Computed values

According to r²SCAN, ScRu₂Sn intermetallic (Fm3̄m) has a ρ of 9.33 g/cc, a formation energy ΔEcp relative to the most competing phases of -46 meV/atom and an electronic DOS g(EF) of 0.90 per eV per atom.
According to r²SCAN+rVV10, sodium zinc bismuth phosphide (Na₄Zn₄BiP₃) (Amm2) has a ρ of 4.53 g/cc and a cohesive energy per atom of 2.46 eV per atom.